With PBEsol+D3(BJ), we obtain for Ga on the Ge site in cristobalite-type GeO2 (space group P41212) (1 in 8) a M_tot per cell of 1 μB and a largest local spin magnetic moment μ_spin of 0.166 μB. With SCAN+rVV10, we obtain for calcium zirconium oxide (Ca2ZrO4) (space group Pbam) a CBM effective mass of 0.91 m0. Calculations on intermetallic SrYZn2Ga2 (space group P-3m1) with DFT (PBEsol) yield a stiffness matrix element C33 of 75.24 GPa, a stiffness matrix element C44 of 32.65 GPa, a ν_VRH of 0.207, an isotropic aggregate VP of 4.440 km/s, an isotropic aggregate VS of 2.699 km/s and a ΘD (elastic) of 318.4 K. With hybrid DFT (HSE06), we obtain for Br on the Cl site in CsClF2 (space group C2/m) (1 in 8) a substitutional energy of -0.46 eV.